First-principles data

crystal, symmetry, method, result
Y6NiAs2, No. 189, r2SCAN, product of resistivity and electron mean free path along the least favourable axis 75.0 ×10⁻¹⁶ Ω m²; transport spin polarization 56 %
Pt2Te4Cl, No. 166, r2SCAN+rVV10, product of resistivity and electron mean free path along the least favourable axis 55.5 ×10⁻¹⁶ Ω m²
La3Pd4Al4, Immm, r2SCAN, product of resistivity and electron mean free path along the least favourable axis 22.5 ×10⁻¹⁶ Ω m²
CuAuGa, No. 40, r2SCAN, product of resistivity and electron mean free path along the least favourable axis 10.8 ×10⁻¹⁶ Ω m²
Sc3CuZn, No. 63, r2SCAN, product of resistivity and electron mean free path along the least favourable axis 146 ×10⁻¹⁶ Ω m²
NdPdZn, P-62m, r2SCAN, product of resistivity and electron mean free path along the least favourable axis 22.6 ×10⁻¹⁶ Ω m²
ScCu2Ga2, P4/nmm, r2SCAN, product of resistivity and electron mean free path along the least favourable axis 12.6 ×10⁻¹⁶ Ω m²
Y2PtIn8, No. 123, r2SCAN, product of resistivity and electron mean free path along the least favourable axis 29.3 ×10⁻¹⁶ Ω m²
La6CoZn2, No. 189, r2SCAN, product of resistivity and electron mean free path along the least favourable axis 32.2 ×10⁻¹⁶ Ω m²
Eu3Cu8Sn4, No. 186, r2SCAN, product of resistivity and electron mean free path along the least favourable axis 58.5 ×10⁻¹⁶ Ω m²
TaMo2, No. 164, r2SCAN, product of resistivity and electron mean free path along the least favourable axis 8.63 ×10⁻¹⁶ Ω m²
Ti2Fe2CoRhGa2, No. 115, r2SCAN, product of resistivity and electron mean free path along the least favourable axis 347 ×10⁻¹⁶ Ω m²